## VMoPtNi (space group Pmmm)
r²SCAN results
dimensionless electron–phonon coupling λel-ph: 0.585
mean free path of electrons at room temperature: 4.913 nm

## Al₂CuIr₂Pt (space group C2)
r²SCAN results
dimensionless electron–phonon coupling λel-ph: 0.317
mean free path of electrons at room temperature: 9.098 nm

## Ti3Sn (space group Pm-3n)
GGA-PBEsol results
remark: doubtful
dimensionless electron–phonon coupling λel-ph: 1.260
mean free path of electrons at room temperature: 0.717 nm

## C₃N₂Zr₆ (space group C2/m)
r²SCAN results
dimensionless electron–phonon coupling λel-ph: 0.362
mean free path of electrons at room temperature: 7.907 nm

## AuCuSc (space group Cmcm), on the lattice of ScNiCu
r²SCAN results
dimensionless electron–phonon coupling λel-ph: 0.333
mean free path of electrons at room temperature: 9.312 nm

## Ba2SiGe (space group Amm2)
GGA-PBEsol results
remark: doubtful
dimensionless electron–phonon coupling λel-ph: 0.205
mean free path of electrons at room temperature: 8.295 nm

## AgAlPdZr (space group F4̄3m)
r²SCAN results
dimensionless electron–phonon coupling λel-ph: 0.632
mean free path of electrons at room temperature: 3.900 nm

## Ag₂PdTi (space group Pmmn)
r²SCAN results
dimensionless electron–phonon coupling λel-ph: 0.364
mean free path of electrons at room temperature: 5.319 nm

## AuCu₂ (space group Immm), on the lattice of Pd2Au
r²SCAN results
dimensionless electron–phonon coupling λel-ph: 0.348
mean free path of electrons at room temperature: 14.72 nm

## Cu6SnSb (space group Fm-3m), on the lattice of Rh6SnSb
r²SCAN results
dimensionless electron–phonon coupling λel-ph: 0.478
mean free path of electrons at room temperature: 8.739 nm

## NbMo2 (space group Fd-3m)
GGA-PBEsol results
remark: doubtful: two programs disagree under PBEsol
dimensionless electron–phonon coupling λel-ph: 2.734

## AgCaGaMg (space group F4̄3m)
r²SCAN results
dimensionless electron–phonon coupling λel-ph: 0.673
mean free path of electrons at room temperature: 5.618 nm

## CuTa (space group Pmmn)
r²SCAN results
dimensionless electron–phonon coupling λel-ph: 0.387
mean free path of electrons at room temperature: 7.719 nm

## C₄Nb₃Zr (space group Pm3̄m)
r²SCAN results
dimensionless electron–phonon coupling λel-ph: 0.993
mean free path of electrons at room temperature: 3.346 nm

## AgMgPdZr (space group F4̄3m)
r²SCAN results
dimensionless electron–phonon coupling λel-ph: 0.691
mean free path of electrons at room temperature: 3.015 nm

## AlAuTa₂ (space group Cmm2)
r²SCAN results
dimensionless electron–phonon coupling λel-ph: 0.461
mean free path of electrons at room temperature: 5.995 nm